With ωB97X-D3(BJ), we obtain for gaseous HfMeCl⁻ (doublet, anion of: chloro(methyl)hafnium) a distance between Hf and C of 2.251 angstrom, a distance between Hf and Cl of 2.441 angstrom and a ∠C–Hf–Cl of 152 deg.

With optB88-vdW//r2SCAN+rVV10, we obtain for the reaction Si(nBu)(OH)3 → C4H11O3Si* + H* (by O-H scission; Si(nBu)(OH)3 = butyltrihydroxysilane) on Ru(0001) (clean surface) (slab cell with a surface area of 1.01 nm²) (remark: not checked against measurements) a ΔE$_{r}$ for forming the adsorbed products from the non-interacting reactants, with the surface annealed of -2.16 eV.

Calculations on H$_{2}$O on Si(100)-(2×1) with each dimer atom capped by a single Br (adsorbed as the whole molecule, 0.85 per square nanometre) with rev-vdW-DF2//r2SCAN+rVV10 (remark: not checked against measurements) yield an adsorption energy E$_{ads}$ (negative = exothermic) of -0.23 eV.

With r2SCAN+rVV10, we obtain for Y,Nb-codoped polar orthorhombic HfO$_{2}$ (Pca2₁) with 6.25% Y and 6.25% Nb on the cation sites ((001)-oriented film, ε = -2% (biaxial), one Hf$_{28}$Y$_{2}$Nb$_{2}$O$_{64}$ special quasirandom structure, monodomain, x1 along the long cell axis, x3 along P referenced to fluorite) (remark: not checked against measurements) a stiffness matrix element C11 of 467 GPa, a stiffness matrix element C22 of 418 GPa, a stiffness matrix element C33 of 426 GPa, a stiffness matrix element C23 of 154 GPa, a stiffness matrix element C13 of 146 GPa and a stiffness matrix element C12 of 203 GPa.

With r2SCAN + a wind-force scattering model, we obtain for the jump of one solute Rh atom into a neighboring Al vacancy in Al (space group Fm-3m) (2.83 Å jump with fractional vector 0, 0.5, 0.5) (remark: this method missed its lab check) a wind effective valence times resistivity, K, with the current parallel to the atomic jump (negative sign for a wind force along the electron flow) of -502 micro-ohm cm.

Calculations on gaseous InCl3(NHMe2) (name: trichloro(dimethylamine)indium) with binary-encounter-Bethe (BEB) theory on Hartree-Fock orbitals with an ωB97M-V threshold (remark: not checked against measurements) yield an electron-impact ionisation rate coefficient for Maxwellian electrons at kT = 2 eV of 3.6e-16 m³/s, an electron-impact ionisation rate coefficient for Maxwellian electrons at kT = 3 eV of 3.4e-15 m³/s, an electron-impact ionisation rate coefficient for Maxwellian electrons at kT = 5 eV of 2.5e-14 m³/s and an electron-impact ionisation rate coefficient for Maxwellian electrons at kT = 10 eV of 1.4e-13 m³/s.

With RPBE, we obtain for P on a Ni site at the Σ5 (310)[001] symmetric tilt grain boundary of CaF2-type NiSi$_{2}$ (Γ = 1/0.92 atoms/nm²) (remark: not checked against measurements) a lowest segregation energy, referenced to a substitutional site in bulk NiSi$_{2}$ (negative values favour segregation) of -1.44 eV.

Calculations on an In atom (neighbours O at 2.14, 2.16, 2.16, 2.27 and 2.34 Å; H at 1.99 Å; nearest metal Ga at 3.12 Å; 1.99 Å from the defect) at an O vacancy holding one H (charge +1; as H on metal; the missing O was bonded to 3 In; nearest metals In at 2.1 Å, In at 2.2 Å, In at 2.4 Å, In at 3.1 Å and In at 3.2 Å) in amorphous In-Ga-Zn oxide (In:Ga:Zn = 4:2:3) with LAK on r2SCAN geometries (remark: such values missed their lab check, which had only other elements; a learned potential made the glass) yield a ¹¹⁵In quadrupolar coupling constant C_Q of 166 MHz and an asymmetry η$_{Q}$ of the quadrupole coupling tensor of 0.81.

Calculations on Cl on C's site next to a vacancy of C in 4H-SiC (space group P63mc) (on the hexagonal site of C and the hexagonal site of C, net spin 0 μB at charge +1 and 1 μB at charge 0) with HISS (remark: the carrier changes its orbital on the way; such barriers missed their lab check, and real ones can be far lower) yield an electron capture barrier from Marcus theory (initial charge state +1) of 0.00 eV and a Marcus barrier for valence-band hole capture by the 0 charge state of 1.79 eV.

Calculations on an O atom (bonded to 2 Ga and 1 Zn at 1.84 to 1.95 Å) (the higher in coupling of 2 such) in a-GaZnO (Ga:Zn = 1:1) (defect-free, melt-quenched sample 2) with LAK on r2SCAN geometries (remark: such values missed their lab check; a learned potential made the glass) yield a ¹⁷O quadrupolar coupling constant C_Q of 5.51 MHz.

With rev-vdW-DF2, we obtain for the bond scission of adsorbed BI$_{3}$ that gives BI$_{2}$* and I* on copper (111) (remark: this method missed its lab check) a forward barrier E$_{a}$,fwd, referenced to the adsorbed reactant of 0.01 eV and an energy of the activated complex relative to the reactant in the gas phase of -1.91 eV.

With DFT-PBEsol, we obtain for the Cd solute atom at the (111) surface of Pd (space group Fm-3m, No. 225) (unreconstructed vicinal (332) surface, close-packed B-type steps (triangular microfacet), terrace width 12.7 Å, Cd adatom in an fcc hollow site on the terrace, one per 8.2 Å of step length) a vertical distance above the unrelaxed terrace plane of 2.13 angstrom and a closest Cd-Pd contact of 2.67 angstrom.

With PBE0-D3(BJ)//ωB97X-D3(BJ), we obtain for a reaction intermediate of TaI$_{5}$ + AlH$_{3}$ → TaHI$_{4}$ + AlH$_{2}$I (ligand exchange, gas phase) (singlet state, old and new bonds both present) (remark: not checked against measurements) an enthalpy change from the free reactants at 298 K of -141.2 kJ mol⁻¹.

With RPBE + transition-state theory with r2SCAN vibrations, we obtain for a vacant Al site in AlOs (space group Pm-3m, No. 221) (remark: the same calculation in r2SCAN missed its lab check on diffusion in compounds; its lowest form is Os vacancy plus Os on Al's site; uses lower magnetic states in which it wasn't relaxed) a log10 D$_{d}$ (D$_{d}$ in cm²/s, diffusivity of the defect itself, T = 300 °C) of -27.4.

With HSE06 on r2SCAN+rVV10 geometries, we obtain for zinc blende ZnO with Ca on 4.17% of the cation sites (stress-free, one quasi-random Zn46Ca2O48 cell) (remark: not checked against measurements) a valence-band-edge shift from the wurtzite phase, referenced to the anions of 0.02 eV and a CBO with respect to the wurtzite phase (anion-aligned, positive if higher than in wurtzite) of -0.10 eV.

Calculations on oxygen vacancy near the a-ZrO$_{2}$/a-SiO$_{2}$ interface (0.3 Å into the amorphous ZrO2 from interface 1, total charge +1, reaction: H in the O vacancy → the vacancy + H on a nearby anion) with HISS (remark: one path at one site in one model; may include a change elsewhere in the stack; not checked against measurements) yield a forward activation energy of 2.26 eV, a reverse reaction barrier of 0.18 eV and an energy change of the reaction (products minus reactants) of 2.07 eV.